DFT results

formula	space group	system	method	result
SrSnN2	P4/nmm, No. 129	at 20 gigapascals	DFT (PBEsol)	calculated Eg 0.84 eV
Cd3ZnS4	P-43m	-	HSE06@PBE	calculated Eg 2.15 eV
Ti4CN3	R-3m, No. 166	under biaxial strain of +1.5% in the (0001) plane, other dimensions fixed	PET-OMAD-S (machine-learned potential)	elastic strain energy 8.144 meV atom⁻¹; half-trace of the in-plane stress tensor (compression negative) 8.783 GPa
Cd4S2SeTe	Pmmm	-	DFT (r2SCAN)	density of states within about 0.2 eV of the Fermi energy 0.085 states/eV per atom